Relaxed structures from a DFT study of Ni on Ga's site at the perfect screw dislocation in GaAs (F-43m)

They can include metastable forms and reference structures, such as a clean host or a free molecule. Learned potentials proposed many of the starting structures, and made any amorphous part.

The defect in the dipole's cell (As288Ga287Ni, net moment 3 μB), relaxed in r2SCAN:
576
Lattice="21.2493 -19.6576 2.0034 20.655 19.6576 -2.0062 0 0 16.0337" pbc="T T T"
Ga 30.103 10.233 -0.973
As 27.772 9.466 -0.755
Ga 13.843 6.891 -0.674
As 13.854 9.343 -0.741
As 25.463 6.184 -0.562
Ga 16.178 10.17 -0.571
Ga 23.09 10.253 -0.559
As 16.16 12.628 -0.557
Ga 25.423 13.555 -0.591
As 18.511 6.13 -0.501
Ga 20.814 6.994 -0.476
As 23.108 12.712 -0.501
Ga 18.476 13.451 -0.452
Ga 18.54 3.677 -0.358
As 20.759 9.452 -0.441
As 18.444 15.916 -0.317
Ga 20.739 16.779 -0.293
Ga 40.732 0.398 0.026
As 20.663 19.23 -0.029
Ga 5.789 0.483 0.111
Ga 29.993 0.556 0.3
As 25.699 -3.655 0.387
Ga 14.122 -2.954 0.381
As 5.689 2.923 0.384
Ga 35.981 3.605 0.431
Ga 28.013 -2.809 0.471
As 33.673 2.733 0.603
Ga 8.005 3.696 0.619
As 11.853 -3.882 0.692
As 8.01 6.163 0.733
As 30.405 -6.946 0.838
Ga 11.81 -6.298 0.772
Ga 31.285 6.955 0.905
As 10.339 9.401 0.982
As 31.289 9.413 0.981
As 9.458 -6.97 1.119
Ga 10.331 6.94 1.063
Ga 32.714 -6.149 1.201
As 28.939 6.255 1.217
Ga 12.672 10.172 1.21
As 32.698 -3.663 1.295
As 12.732 2.79 1.331
Ga 28.949 3.833 1.294
Ga 26.608 10.279 1.291
As 15.026 6.101 1.374
Ga 24.297 7.002 1.449
As 17.424 9.413 1.425
As 24.288 9.457 1.421
As 26.613 12.741 1.364
Ga 14.987 13.445 1.43
Ga 7.038 -2.769 1.528
Ga 15.038 3.64 1.521
As 21.986 6.162 1.526
Ga 17.342 6.954 1.476
Ni 19.634 10.227 1.474
As 19.625 12.575 1.53
Ga 21.909 13.496 1.523
As 4.737 -3.642 1.586
Ga 35.032 -2.928 1.586
As 26.661 2.908 1.579
As 10.713 -0.566 1.659
As 19.711 2.854 1.681
Ga 22.011 3.706 1.669
As 21.893 15.957 1.682
As 34.889 -0.483 1.905
Ga 12.948 0.372 1.917
Ga 26.606 0.44 1.898
As 17.503 -0.451 2.023
As 24.338 -0.394 1.983
Ga 2.284 0.436 2.004
Ga 19.796 0.406 1.971
Ga 37.217 0.371 2.007
As 6.957 -0.333 2.095
As 20.008 -16.809 2.293
Ga 22.311 -15.954 2.307
As 22.195 -3.69 2.287
Ga 17.57 -2.903 2.274
Ga 24.496 -2.834 2.325
As 22.285 -13.5 2.444
As 19.921 -6.988 2.441
Ga 22.231 -6.144 2.445
As 15.269 -3.751 2.403
As 37.169 2.812 2.387
Ga 4.535 3.73 2.406
Ga 17.625 -12.745 2.491
Ga 24.596 -12.662 2.517
As 17.619 -10.286 2.542
As 24.594 -10.203 2.546
Ga 19.933 -9.445 2.491
Ga 15.279 -6.205 2.538
As 15.309 -13.586 2.59
As 26.911 -6.904 2.605
As 29.267 -3.627 2.611
Ga 10.611 -2.913 2.612
Ga 26.908 -9.36 2.679
As 9.177 3.013 2.721
Ga 32.475 3.636 2.742
Ga 12.964 -9.477 2.758
As 12.968 -7.027 2.773
Ga 29.242 -6.097 2.784
As 32.475 6.102 2.835
Ga 30.027 0.606 2.906
Ga 30.107 10.248 3.038
Ga 9.075 0.608 3.067
As 11.526 6.109 3.135
As 33.922 -7.033 3.199
Ga 8.286 -6.101 3.187
Ga 11.526 3.642 3.23
As 30.127 3.01 3.252
Ga 13.846 6.919 3.335
Ga 27.777 7.011 3.276
As 13.847 9.379 3.26
As 27.778 9.466 3.268
As 8.314 -3.63 3.362
Ga 31.565 -2.914 3.36
As 25.463 6.19 3.448
As 20.756 9.448 3.388
Ga 16.18 10.184 3.391
Ga 23.088 10.248 3.431
As 16.15 12.641 3.446
Ga 25.42 13.546 3.407
As 18.507 6.12 3.499
Ga 20.811 6.991 3.511
As 23.106 12.705 3.497
Ga 18.469 13.469 3.516
As 36.222 -3.757 3.57
Ga 3.54 -2.842 3.649
As 16.22 2.813 3.585
Ga 18.53 3.663 3.649
Ga 25.487 3.737 3.566
Ga 38.524 -2.91 3.698
As 23.184 2.892 3.69
As 18.428 15.931 3.685
Ga 20.725 16.788 3.718
As 38.456 -0.457 3.949
As 27.909 -0.333 3.878
As 3.384 -0.399 3.991
As 20.959 -0.421 3.998
Ga 16.265 0.374 3.966
Ga 23.236 0.443 3.97
Ga 40.748 0.401 4.002
As 20.636 19.238 3.995
As 13.937 -0.481 4.068
Ga 5.652 0.436 4.075
Ga 33.899 0.368 4.056
As 23.482 -16.772 4.287
Ga 18.826 -16 4.328
As 18.737 -3.726 4.293
Ga 21.036 -2.871 4.263
As 31.665 -0.569 4.313
Ga 18.761 -6.18 4.44
As 25.69 -3.637 4.391
Ga 14.078 -2.926 4.388
Ga 27.993 -2.768 4.446
As 5.71 2.906 4.394
As 18.801 -13.543 4.474
As 25.763 -13.473 4.528
Ga 21.113 -12.698 4.457
As 21.105 -10.241 4.498
Ga 23.42 -9.399 4.534
As 16.452 -7.022 4.528
As 23.411 -6.941 4.474
Ga 35.984 3.631 4.456
Ga 14.144 -12.764 4.641
Ga 16.456 -9.477 4.564
Ga 25.726 -6.097 4.564
As 33.679 2.784 4.643
Ga 28.076 -12.653 4.699
As 14.144 -10.311 4.711
As 28.078 -10.201 4.705
As 11.743 -3.662 4.678
Ga 7.999 3.833 4.68
Ga 11.757 -6.147 4.772
As 7.99 6.255 4.756
Ga 30.406 -9.422 4.935
As 30.412 -6.968 4.852
Ga 31.28 6.938 4.906
As 10.348 9.413 4.99
As 31.285 9.4 4.983
As 9.449 -6.946 5.136
Ga 10.337 6.955 5.069
Ga 32.766 -6.299 5.198
As 28.96 6.163 5.238
Ga 12.679 10.184 5.25
As 32.806 -3.883 5.279
Ga 26.592 10.29 5.293
As 12.721 2.735 5.369
Ga 28.955 3.697 5.353
As 15.015 6.074 5.378
As 17.328 9.376 5.425
As 24.277 9.451 5.423
Ga 19.647 10.21 5.45
As 26.595 12.741 5.374
Ga 14.987 13.443 5.45
Ga 7.059 -2.812 5.501
Ga 15.029 3.61 5.536
As 21.98 6.168 5.526
Ga 17.332 6.919 5.48
Ga 24.292 6.996 5.458
As 19.628 12.669 5.524
Ga 21.938 13.515 5.524
As 4.744 -3.658 5.585
Ga 35.076 -2.958 5.591
As 26.639 2.925 5.588
Ga 9.04 0.554 5.673
As 19.709 2.854 5.685
Ga 22.009 3.712 5.666
As 21.911 15.973 5.681
As 35.139 -0.507 5.934
Ga 19.779 0.404 5.946
Ga 26.741 0.485 5.861
As 17.498 -0.46 5.971
As 6.832 -0.391 6.025
As 24.437 -0.377 5.988
Ga 2.276 0.437 6.05
Ga 37.381 0.374 6.019
Ga 12.85 0.329 6.132
As 20.008 -16.809 6.296
Ga 22.31 -15.96 6.31
As 22.209 -3.68 6.303
Ga 17.56 -2.908 6.268
Ga 24.512 -2.82 6.342
As 15.261 -3.761 6.383
As 37.196 2.81 6.388
Ga 4.532 3.729 6.388
As 22.287 -13.505 6.45
Ga 17.63 -12.734 6.503
Ga 24.598 -12.663 6.526
Ga 19.937 -9.437 6.503
As 19.927 -6.981 6.455
Ga 15.276 -6.215 6.533
Ga 22.239 -6.137 6.457
As 15.316 -13.568 6.611
As 17.623 -10.277 6.556
As 24.59 -10.208 6.554
As 26.9 -6.927 6.608
As 29.223 -3.652 6.588
Ga 12.958 -9.483 6.732
Ga 26.909 -9.385 6.681
As 12.958 -7.028 6.719
As 9.171 2.869 6.653
Ga 29.221 -6.11 6.781
Ga 10.608 -3.016 6.826
Ga 32.433 3.643 6.785
As 31.648 -0.591 6.907
As 32.458 6.107 6.85
Ga 30.1 10.233 7.042
As 10.695 -0.59 7.084
As 11.51 6.102 7.139
Ga 8.264 -6.108 7.208
Ga 31.562 -3.017 7.164
Ga 11.48 3.639 7.205
Ga 27.769 7.02 7.25
As 33.917 -7.022 7.268
As 30.123 2.872 7.337
Ga 13.842 6.888 7.34
As 13.848 9.342 7.271
As 27.767 9.466 7.258
As 8.27 -3.651 7.402
Ga 16.162 10.177 7.418
Ga 23.12 10.261 7.448
Ga 25.427 13.557 7.424
As 18.511 6.125 7.512
As 25.462 6.184 7.453
Ga 20.821 6.968 7.528
As 20.808 9.422 7.48
As 16.156 12.632 7.456
As 23.112 12.718 7.51
Ga 18.466 13.471 7.541
As 36.217 -3.761 7.606
Ga 3.558 -2.827 7.65
As 16.242 2.817 7.601
Ga 25.479 3.729 7.601
Ga 38.516 -2.914 7.72
As 23.172 2.894 7.693
Ga 18.541 3.674 7.657
As 18.441 15.926 7.693
Ga 20.74 16.782 7.721
Ga 33.803 0.327 7.857
Ga 23.226 0.442 7.941
As 38.452 -0.464 8.019
As 3.486 -0.383 8.004
As 20.932 -0.417 7.991
As 27.784 -0.387 7.964
Ga 16.427 0.382 7.97
Ga 40.732 0.401 8.043
As 20.663 19.232 7.987
As 14.187 -0.505 8.056
Ga 5.789 0.483 8.128
As 23.474 -16.769 8.299
Ga 18.839 -15.99 8.337
As 18.721 -3.72 8.298
Ga 21.023 -2.866 8.266
Ga 29.993 0.556 8.317
Ga 18.751 -6.175 8.447
As 25.698 -3.653 8.405
Ga 14.121 -2.955 8.398
As 5.689 2.923 8.401
Ga 35.98 3.606 8.448
As 18.809 -13.537 8.481
As 25.766 -13.472 8.539
Ga 21.119 -12.696 8.463
As 21.109 -10.241 8.505
Ga 23.422 -9.401 8.543
As 16.439 -7.015 8.537
As 23.411 -6.946 8.485
Ga 28.013 -2.808 8.488
Ga 16.445 -9.472 8.573
Ga 25.725 -6.108 8.572
As 33.673 2.733 8.62
Ga 8.004 3.696 8.636
Ga 14.13 -12.748 8.654
Ga 28.074 -12.631 8.742
As 14.123 -10.285 8.72
As 28.082 -10.181 8.729
As 11.852 -3.883 8.709
As 8.011 6.162 8.75
Ga 11.809 -6.299 8.789
Ga 30.417 -9.41 8.946
As 30.406 -6.946 8.855
Ga 31.284 6.955 8.922
As 10.339 9.401 9
As 31.286 9.413 8.998
As 9.457 -6.97 9.135
Ga 10.332 6.939 9.08
Ga 32.715 -6.148 9.217
As 28.938 6.256 9.234
Ga 12.67 10.173 9.227
As 32.699 -3.663 9.311
As 12.728 2.784 9.347
Ga 28.948 3.834 9.312
Ga 26.612 10.28 9.309
As 15.019 6.091 9.392
As 17.325 9.378 9.444
As 24.292 9.455 9.438
As 26.614 12.742 9.38
Ga 14.984 13.447 9.447
Ga 7.039 -2.768 9.544
Ga 15.032 3.634 9.537
As 21.989 6.159 9.543
Ga 17.334 6.922 9.493
Ga 24.3 7 9.466
Ga 19.636 10.218 9.493
As 19.626 12.671 9.544
Ga 21.936 13.513 9.54
As 4.738 -3.64 9.602
Ga 35.033 -2.928 9.601
As 26.66 2.909 9.596
As 10.712 -0.569 9.676
As 19.71 2.853 9.698
Ga 22.011 3.704 9.684
As 21.899 15.966 9.698
As 34.89 -0.483 9.921
Ga 12.946 0.369 9.934
Ga 26.605 0.441 9.915
As 17.503 -0.452 10.04
As 24.337 -0.391 10.001
Ga 2.284 0.438 10.021
Ga 19.795 0.406 9.987
Ga 37.218 0.372 10.023
As 6.957 -0.333 10.112
As 20.008 -16.807 10.309
Ga 22.311 -15.953 10.324
As 22.195 -3.69 10.304
Ga 17.569 -2.903 10.291
Ga 24.496 -2.832 10.342
As 15.268 -3.752 10.42
As 37.17 2.813 10.404
Ga 4.535 3.731 10.423
As 22.285 -13.498 10.461
Ga 17.625 -12.744 10.508
Ga 24.597 -12.661 10.533
Ga 19.933 -9.444 10.508
As 19.921 -6.988 10.458
Ga 22.231 -6.143 10.462
As 15.309 -13.586 10.607
As 17.619 -10.286 10.559
As 24.596 -10.202 10.562
As 26.912 -6.903 10.622
Ga 15.278 -6.206 10.555
As 29.268 -3.626 10.628
Ga 10.611 -2.915 10.629
Ga 26.91 -9.359 10.695
As 9.176 3.013 10.738
Ga 12.962 -9.477 10.775
As 12.967 -7.028 10.789
Ga 29.244 -6.097 10.801
Ga 32.476 3.636 10.759
Ga 30.028 0.606 10.922
As 32.475 6.102 10.852
Ga 9.075 0.608 11.083
Ga 30.107 10.249 11.056
As 33.922 -7.033 11.216
Ga 8.286 -6.1 11.205
Ga 11.525 3.641 11.246
As 11.524 6.108 11.153
As 30.127 3.011 11.269
Ga 27.778 7.012 11.294
As 13.835 9.378 11.285
As 27.777 9.467 11.288
As 8.313 -3.63 11.378
Ga 31.566 -2.914 11.377
Ga 13.843 6.917 11.354
Ga 16.157 10.188 11.433
Ga 25.424 13.548 11.425
As 18.503 6.115 11.522
As 25.464 6.191 11.466
Ga 20.814 6.961 11.538
As 20.805 9.415 11.503
Ga 23.118 10.252 11.461
As 16.146 12.644 11.467
As 23.112 12.708 11.518
As 36.222 -3.756 11.586
As 16.218 2.811 11.602
Ga 25.486 3.737 11.584
Ga 18.458 13.479 11.558
Ga 38.523 -2.909 11.715
Ga 3.544 -2.834 11.666
As 23.181 2.897 11.71
Ga 18.528 3.66 11.667
As 18.428 15.935 11.706
Ga 20.728 16.788 11.737
As 27.909 -0.333 11.895
As 38.457 -0.457 11.965
As 3.387 -0.395 12.008
As 20.959 -0.42 12.016
Ga 16.264 0.373 11.983
Ga 23.235 0.446 11.988
Ga 40.749 0.401 12.018
As 20.637 19.238 12.012
As 13.936 -0.482 12.085
Ga 5.654 0.44 12.092
Ga 33.899 0.367 12.073
As 23.482 -16.771 12.304
Ga 18.826 -16 12.345
As 18.737 -3.725 12.31
Ga 21.036 -2.87 12.28
As 31.665 -0.569 12.33
As 25.691 -3.636 12.408
Ga 14.077 -2.927 12.405
As 5.71 2.908 12.411
As 18.801 -13.543 12.49
As 25.763 -13.473 12.544
Ga 21.114 -12.697 12.474
As 21.106 -10.24 12.514
As 16.452 -7.022 12.545
As 23.411 -6.94 12.491
Ga 18.76 -6.18 12.457
Ga 27.993 -2.768 12.463
Ga 35.985 3.629 12.473
Ga 16.456 -9.477 12.58
Ga 23.421 -9.399 12.55
Ga 25.726 -6.096 12.581
Ga 14.145 -12.764 12.658
Ga 28.077 -12.653 12.715
As 14.144 -10.312 12.728
As 28.079 -10.201 12.722
As 11.743 -3.662 12.695
As 33.68 2.783 12.66
Ga 7.998 3.834 12.697
Ga 11.757 -6.148 12.79
As 7.989 6.256 12.773
As 30.413 -6.968 12.869
Ga 31.281 6.938 12.922
Ga 30.406 -9.423 12.953
As 10.344 9.413 13.011
As 31.286 9.4 13.001
Ga 10.336 6.955 13.087
As 9.449 -6.946 13.153
Ga 32.766 -6.299 13.217
As 32.806 -3.884 13.297
As 28.96 6.163 13.255
Ga 12.673 10.183 13.273
Ga 26.594 10.29 13.319
As 12.721 2.735 13.385
Ga 28.955 3.697 13.37
As 15.014 6.075 13.396
As 26.597 12.741 13.394
Ga 7.059 -2.811 13.518
Ga 17.33 6.921 13.503
Ga 24.292 6.996 13.479
As 17.327 9.378 13.453
As 24.28 9.451 13.454
Ga 19.647 10.209 13.53
Ga 14.985 13.441 13.473
Ga 21.94 13.514 13.549
As 4.746 -3.656 13.602
Ga 35.076 -2.959 13.609
As 26.64 2.925 13.606
Ga 15.029 3.611 13.553
As 21.98 6.17 13.557
As 19.63 12.668 13.552
Ga 9.041 0.556 13.69
As 19.708 2.855 13.704
Ga 22.008 3.713 13.694
As 21.912 15.972 13.699
Ga 26.741 0.485 13.878
As 17.497 -0.459 13.988
As 35.14 -0.509 13.951
As 6.833 -0.389 14.042
As 24.437 -0.376 14.005
Ga 19.778 0.405 13.964
Ga 37.383 0.37 14.037
Ga 12.851 0.329 14.149
Ga 2.277 0.438 14.067
As 20.008 -16.809 14.312
Ga 22.31 -15.96 14.327
As 22.209 -3.68 14.32
Ga 17.56 -2.907 14.285
As 15.261 -3.76 14.4
Ga 24.512 -2.82 14.359
As 37.197 2.806 14.406
Ga 4.531 3.73 14.405
As 22.287 -13.504 14.467
Ga 17.63 -12.735 14.52
Ga 24.598 -12.662 14.543
Ga 19.937 -9.437 14.52
As 19.927 -6.981 14.472
Ga 22.239 -6.136 14.474
As 15.316 -13.57 14.629
As 17.623 -10.277 14.572
As 24.59 -10.208 14.57
As 26.9 -6.927 14.624
Ga 15.276 -6.214 14.55
As 29.224 -3.652 14.605
Ga 12.959 -9.483 14.749
Ga 26.909 -9.385 14.697
As 12.958 -7.028 14.736
As 9.172 2.87 14.67
Ga 29.221 -6.11 14.798
Ga 10.608 -3.015 14.842
Ga 32.433 3.642 14.802
As 31.649 -0.592 14.925
As 32.459 6.106 14.867
As 10.696 -0.59 15.1
Ga 8.265 -6.108 15.226
Ga 31.563 -3.017 15.181
Ga 11.482 3.641 15.222
As 11.51 6.103 15.156
As 33.916 -7.023 15.287
Ga 27.77 7.02 15.267
As 8.27 -3.651 15.419
As 30.123 2.871 15.353
As 36.216 -3.763 15.625
As 16.242 2.819 15.617
Ga 25.481 3.73 15.619
Ga 38.517 -2.92 15.742
Ga 3.559 -2.827 15.667
As 23.174 2.893 15.713
Ga 33.804 0.327 15.875
As 38.453 -0.469 16.04
As 3.486 -0.383 16.02
As 20.932 -0.417 16.008
As 27.784 -0.388 15.981
Ga 16.428 0.383 15.988
Ga 23.227 0.441 15.96
As 14.187 -0.503 16.073
As 23.474 -16.768 16.316
As 18.722 -3.719 16.315
Ga 21.023 -2.866 16.283
Ga 18.839 -15.991 16.354
As 18.809 -13.539 16.498
Ga 21.119 -12.697 16.48
As 21.108 -10.242 16.522
As 23.411 -6.947 16.501
Ga 18.751 -6.175 16.464
As 25.765 -13.472 16.556
Ga 16.446 -9.472 16.59
Ga 23.421 -9.402 16.56
As 16.439 -7.015 16.554
Ga 25.725 -6.109 16.589
Ga 14.131 -12.749 16.671
As 14.124 -10.285 16.737
As 28.078 -10.181 16.747
Ga 28.072 -12.631 16.759
Ga 30.412 -9.411 16.964
